Simulation summary

[r2SCAN] orthorhombic AuGe₂SiP₄ (Fmm2) (remark: doubtful: the cell's symmetry or starting geometry may have kept it from a lower structure): ΔEf = -0.03 eV/atom
[PBEsol] tetragonal Sn₃PbS₈ (P422): ΔEf = -0.29 eV/atom
[r2SCAN-L] TaTiGeSi3 (C2) (remark: doubtful: it includes the strain energy of another functional's geometry): ΔEf = -0.33 eV/atom
[PBEsol] triclinic In₄S₂TeSe₃ (P1): ΔEf = -0.45 eV/atom
[RPA@r2SCAN] orthorhombic FeGa₂ (Fddd): ΔEf = -0.12 eV/atom
[PBEsol] monoclinic SrWO₄ (strontium tungstate) (P2/c): ΔEf = -2.67 eV/atom [expt.: SrWO4 (I41/a): formation enthalpy = -398.3 kcal/mol (298 K)]
[SCAN+rVV10] monoclinic Mo₃S₂SeTe₃ (Cm) (remark: doubtful: it includes the strain energy of another functional's geometry): ΔEf = -0.56 eV/atom
[r2SCAN] tetragonal NaMnSb (P4/nmm) (remark: not the ground state): ΔEf = -0.35 eV/atom